Computed values

diamond-cubic Ge, substitutional Co atom (CoGe), at the measured lattice, charge 0, spin 1/2, about C3v symmetry, nucleus: Ge with 1 Co at 2.38 Å and 3 Ge at 2.44 to 2.47 Å, 2.38 Å from the atom with the most spin, mean of 3 alike by PBEsol on HSE06 geometries (remark: another electronic state than HSE06's; may be spin-contaminated; the isotropic part lacks core polarization) => ⁷³Ge Fermi contact hyperfine interaction 0.35 MHz, ⁷³Ge axial hyperfine parameter b (defined by A∥ = a + 2b) 0.98 MHz
α-quartz GeO₂, Y–H defect pair (Y_{Ge}–Hᵢ), charge +1, spin 1/2, about C1 symmetry, nucleus: Ge with 4 O at 1.72 to 1.79 Å, 1.79 Å from the atom with the most spin by PBEsol on HSE06 geometries (remark: a lower, rearranged state exists; the isotropic part lacks core polarization) => ⁷³Ge Fermi contact hyperfine interaction 24.2 MHz, ⁷³Ge axial hyperfine parameter b (defined by A∥ = a + 2b) 0.33 MHz
zinc-blende SiGe, Ag-on-Si substitution (AgSi), an ordered alloy, charge -1, spin 1, about C3v symmetry, nucleus: Ge with 3 Si at 2.36 to 2.37 Å and 1 Ag at 2.44 Å, 2.44 Å from the atom with the most spin by PBEsol on HSE06 geometries (remark: the ground state is unsure; rough, as it's sensitive to the k-mesh; the isotropic part lacks core polarization) => ⁷³Ge Fermi contact hyperfine interaction 3.94 MHz, ⁷³Ge axial hyperfine parameter b (defined by A∥ = a + 2b) 0.16 MHz